First-principles data

We ran DFT-PBEsol on wurtzite-structure AlN with 16.7% of its cation sites occupied by Gd ((0001) film with ε$_{xx}$ = ε$_{yy}$ = -3% in the film plane, one Al$_{40}$Gd$_8$N$_{48}$ SQS supercell, all dipoles reversed together via the layered hexagonal structure) (remark: the same calculation in r2SCAN+rVV10 missed its lab check; real films switch at far lower fields) and found that its ideal coercive field from the steepest point of the switching energy profile, forward is 61.5 MV/cm and its E$_c$ (intrinsic, max. path slope, backward) is 58.1 MV/cm.

We ran r2SCAN+rVV10 on polar orthorhombic (Pca21) HfO2 with Mg on 3.12% of the cation sites and compensating vacancies on 1.56% of the O sites ((111) film at +3% biaxial strain, one quasi-random Hf31MgO63 cell, uniform polarization reversal with oxygen crossing the cation planes, through Pbcm) (remark: this method missed its lab check; real films switch at far lower fields) and found that its ideal coercive field from the steepest point of the switching energy profile, forward is 18.6 MV/cm and its E$_c$ (intrinsic, max. path slope, backward) is 17.6 MV/cm.

When Al-substituted polar orthorhombic ZrO$_2$ with Al on 6.25% of cation sites and 1.56% of the O sites vacant to compensate it ((001) film, +1% biaxial strain, Zr$_{30}$Al$_2$O$_{63}$ SQS cell, homogeneous polarization switching via Pbcm with O crossing the cation planes) is calculated with DFT (r2SCAN) (remark: the same calculation in r2SCAN+rVV10 missed its lab check; real films switch at far lower fields), the ideal coercive field from the steepest point of the switching energy profile, forward is 17.6 MV/cm and the E$_c$ (intrinsic, max. path slope, backward) is 14.4 MV/cm.

When wurtzite AlN with B on 16.7% of the cation sites (stress-free, one quasi-random Al40B8N48 cell, uniform polarization reversal through the layered hexagonal structure) is calculated with DFT-PBEsol (remark: the same calculation in r2SCAN+rVV10 missed its lab check; real films switch at far lower fields), the ideal coercive field from the steepest point of the switching energy profile, forward is 31.8 MV/cm and the E$_c$ (intrinsic, max. path slope, backward) is 29.7 MV/cm.